Simulation summary

crystal, case, method, remark, result
InGaZnO₄ quenched into the amorphous state at 3 K ps⁻¹, metal with the most spin at an O vacancy (charge +1), LAK on r2SCAN geometries, not checked against measurements; a learned potential made the glass; the isotropic part lacks core polarization; such forms are almost never the stable ones; some sites may ionize in a larger cell, isotropic ⁶⁹Ga hyperfine coupling (mean over 19 sites where that is Ga) 1832 MHz; isotropic ⁶⁹Ga hyperfine coupling (lowest of 19 sites where that is Ga) 553 MHz; isotropic ⁶⁹Ga hyperfine coupling (highest of 19 sites where that is Ga) 3176 MHz; scatter (1σ) of the isotropic ⁶⁹Ga hyperfine coupling (over 19 sites where that is Ga) 708 MHz
Ga₂O₃ (amorphous), "Ga atom (neighbours O at 1.84, 1.89, 1.91, 1.91 and 2.30 Å; nearest metal Ga at 2.79 Å; 4.67 Å from the defect) at an O vacancy holding one H (charge 0; as H on metal; the missing O was bonded to 3 Ga; nearest metals Ga at 1.7 Å, Ga at 2.0 Å, Ga at 2.2 Å, Ga at 3.0 Å and Ga at 3.4 Å)", r2SCAN, not checked against measurements; a learned potential made the glass; this method's Ga and In couplings were 30 to 70% too small in two measured radicals; the isotropic part lacks core polarization; this form is never the stable one in HSE06, isotropic ⁶⁹Ga hyperfine coupling 97.0 MHz; principal ⁶⁹Ga hyperfine value (smallest in size) 94.0 MHz; principal ⁶⁹Ga hyperfine value (middle in size) 94.0 MHz; principal ⁶⁹Ga hyperfine value (largest in size) 103 MHz
amorphous gallium-zinc oxide (1:1 Ga:Zn), "Ga atom (neighbours O at 1.84, 1.85, 1.89 and 1.89 Å; nearest metal Zn at 2.76 Å; 3.62 Å from the defect) at interstitial H (charge 0; as H on metal; nearest metals Zn at 1.8 Å, Zn at 1.9 Å, Zn at 3.0 Å, Ga at 3.2 Å and Zn at 3.3 Å)", r2SCAN, a learned potential made the glass; the structure isn't a minimum in HSE06; this method's Ga and In couplings were 30 to 70% too small in two measured radicals; the isotropic part lacks core polarization; this form is never the stable one in HSE06, isotropic ⁶⁹Ga hyperfine coupling -18.7 MHz; principal ⁶⁹Ga hyperfine value (smallest in size) -17.2 MHz; principal ⁶⁹Ga hyperfine value (middle in size) -18.8 MHz; principal ⁶⁹Ga hyperfine value (largest in size) -19.9 MHz
amorphous indium-gallium oxide (1:5 In:Ga), "Ga atom (neighbours O at 1.84, 1.84, 1.86 and 1.89 Å; nearest metal Ga at 2.92 Å; 4.32 Å from the defect) at an O vacancy (charge +1; the missing O was bonded to 1 In and 2 Ga; nearest metals Ga at 1.8 Å, In at 2.0 Å, Ga at 2.5 Å, Ga at 3.4 Å and Ga at 3.5 Å)", LAK on r2SCAN geometries, not checked against measurements; a learned potential made the glass; the isotropic part lacks core polarization, isotropic ⁶⁹Ga hyperfine coupling 105 MHz; principal ⁶⁹Ga hyperfine value (smallest in size) 101 MHz; principal ⁶⁹Ga hyperfine value (middle in size) 101 MHz; principal ⁶⁹Ga hyperfine value (largest in size) 111 MHz
amorphous indium gallium zinc oxide with an atomic ratio of In:Ga:Zn = 1:2:1, "Ga atom (neighbours O at 1.87, 1.87, 1.88 and 1.93 Å; nearest metal Ga at 3.05 Å; 4.06 Å from the defect) at an O vacancy (charge +1; the missing O was bonded to 1 In and 2 Ga; nearest metals Ga at 1.7 Å, In at 2.0 Å, Ga at 2.4 Å, Zn at 2.7 Å and Ga at 3.6 Å)", HSE06 on r2SCAN geometries, not checked against measurements; a learned potential made the glass; this method's Ga and In couplings were 30 to 70% too small in two measured radicals; the isotropic part lacks core polarization; this form is never the stable one in HSE06, isotropic ⁶⁹Ga hyperfine coupling 54.9 MHz; principal ⁶⁹Ga hyperfine value (smallest in size) 52.8 MHz; principal ⁶⁹Ga hyperfine value (middle in size) 53.0 MHz; principal ⁶⁹Ga hyperfine value (largest in size) 58.9 MHz
amorphous indium gallium zinc oxide with an atomic ratio of In:Ga:Zn = 1:1:4, "Ga atom (neighbours O at 1.84, 1.84 and 1.89 Å; nearest metal Zn at 2.91 Å; 1.83 Å from the defect) with the most spin in its sphere at an O vacancy (charge +1; the missing O was bonded to 2 Ga and 2 Zn; nearest metals Ga at 1.8 Å, Ga at 1.9 Å, Zn at 2.5 Å, Zn at 2.7 Å and Zn at 3.3 Å)", LAK on r2SCAN geometries, not checked against measurements; a learned potential made the glass; it may ionize in a larger cell; the isotropic part lacks core polarization; this form is never the stable one in HSE06, isotropic ⁶⁹Ga hyperfine coupling 2125 MHz; principal ⁶⁹Ga hyperfine value (smallest in size) 2061 MHz; principal ⁶⁹Ga hyperfine value (middle in size) 2064 MHz; principal ⁶⁹Ga hyperfine value (largest in size) 2251 MHz
amorphous gallium-zinc oxide (1:2 Ga:Zn), "Ga atom (neighbours O at 1.82, 1.86 and 1.99 Å; nearest metal Zn at 3.02 Å; 1.7 Å from the defect) with the most spin in its sphere at an O vacancy (charge +1; the missing O was bonded to 1 Ga and 2 Zn; nearest metals Ga at 1.7 Å, Zn at 2.0 Å, Zn at 2.3 Å, Ga at 3.2 Å and Ga at 3.5 Å)", LAK on r2SCAN geometries, not checked against measurements; a learned potential made the glass; the isotropic part lacks core polarization; this form is never the stable one in HSE06, isotropic ⁶⁹Ga hyperfine coupling 1834 MHz; principal ⁶⁹Ga hyperfine value (smallest in size) 1770 MHz; principal ⁶⁹Ga hyperfine value (middle in size) 1773 MHz; principal ⁶⁹Ga hyperfine value (largest in size) 1960 MHz
amorphous Ga-Zn oxide (Ga:Zn = 5:1), "Ga atom (neighbours O at 1.88, 1.92, 2.00, 2.01 and 2.03 Å; nearest metal Ga at 2.85 Å; 4.36 Å from the defect) at an O vacancy holding two H (charge +1; as H2; the missing O was bonded to 3 Ga; nearest metals Ga at 1.7 Å, Ga at 2.6 Å, Ga at 2.8 Å, Ga at 2.9 Å and Ga at 3.4 Å)", LAK on r2SCAN geometries, not checked against measurements; a learned potential made the glass; the isotropic part lacks core polarization; this form is never the stable one in HSE06, isotropic ⁶⁹Ga hyperfine coupling 73.1 MHz; principal ⁶⁹Ga hyperfine value (smallest in size) 70.3 MHz; principal ⁶⁹Ga hyperfine value (middle in size) 70.4 MHz; principal ⁶⁹Ga hyperfine value (largest in size) 78.5 MHz
amorphous indium gallium zinc oxide with an atomic ratio of In:Ga:Zn = 2:3:1, "Ga atom (neighbours O at 1.80, 1.85 and 1.86 Å; H at 1.63 Å; nearest metal Ga at 3.07 Å; 1.63 Å from the defect) at an O vacancy holding one H (charge 0; as H on metal; the missing O was bonded to 1 In and 2 Ga; nearest metals Ga at 1.9 Å, In at 1.9 Å, Ga at 2.1 Å, Ga at 3.1 Å and Ga at 3.6 Å)", LAK on r2SCAN geometries, not checked against measurements; a learned potential made the glass; the isotropic part lacks core polarization; this form is never the stable one in HSE06, isotropic ⁶⁹Ga hyperfine coupling 687 MHz; principal ⁶⁹Ga hyperfine value (smallest in size) 653 MHz; principal ⁶⁹Ga hyperfine value (middle in size) 654 MHz; principal ⁶⁹Ga hyperfine value (largest in size) 753 MHz
amorphous indium-gallium oxide (1:2 In:Ga), "Ga atom (neighbours O at 1.83, 1.86, 1.89 and 1.98 Å; H at 2.11 Å; nearest metal Ga at 3.08 Å; 2.11 Å from the defect) at interstitial H (charge 0; as H on metal; nearest metals Ga at 2.1 Å, Ga at 2.5 Å, In at 2.5 Å, Ga at 2.6 Å and Ga at 3.1 Å)", HSE06 on r2SCAN geometries, a learned potential made the glass; this method's Ga and In couplings were 30 to 70% too small in two measured radicals; the isotropic part lacks core polarization; this form is never the stable one in HSE06, isotropic ⁶⁹Ga hyperfine coupling -122 MHz; principal ⁶⁹Ga hyperfine value (smallest in size) -112 MHz; principal ⁶⁹Ga hyperfine value (middle in size) -125 MHz; principal ⁶⁹Ga hyperfine value (largest in size) -127 MHz
amorphous In-Ga-Zn oxide (In:Ga:Zn = 1:3:2), "Ga atom (neighbours O at 1.84, 1.85 and 1.87 Å; nearest metal Ga at 2.59 Å; 1.94 Å from the defect) with the most spin in its sphere at an O vacancy holding one H (charge 0; as H on metal; the missing O was bonded to 2 Ga and 1 Zn; nearest metals Ga at 1.6 Å, Ga at 1.9 Å, Zn at 2.2 Å, Ga at 3.2 Å and Ga at 3.3 Å)", HSE06 on r2SCAN geometries, not checked against measurements; a learned potential made the glass; this method's Ga and In couplings were 30 to 70% too small in two measured radicals; the isotropic part lacks core polarization; this form is never the stable one in HSE06, isotropic ⁶⁹Ga hyperfine coupling 2214 MHz; principal ⁶⁹Ga hyperfine value (smallest in size) 2136 MHz; principal ⁶⁹Ga hyperfine value (middle in size) 2138 MHz; principal ⁶⁹Ga hyperfine value (largest in size) 2367 MHz
amorphous In-Ga-Zn oxide (In:Ga:Zn = 1:4:1), "Ga atom (neighbours O at 1.89, 1.89, 1.92, 2.01 and 2.02 Å; H at 2.14 Å; nearest metal Ga at 2.91 Å; 2.14 Å from the defect) at interstitial H (charge 0; as H on metal; nearest metals Zn at 2.0 Å, Ga at 2.1 Å, Ga at 2.6 Å, Ga at 2.9 Å and Ga at 3.2 Å)", r2SCAN, a learned potential made the glass; this method's Ga and In couplings were 30 to 70% too small in two measured radicals; the isotropic part lacks core polarization; this form is never the stable one in HSE06, isotropic ⁶⁹Ga hyperfine coupling -97.0 MHz; principal ⁶⁹Ga hyperfine value (smallest in size) -90.0 MHz; principal ⁶⁹Ga hyperfine value (middle in size) -99.0 MHz; principal ⁶⁹Ga hyperfine value (largest in size) -100 MHz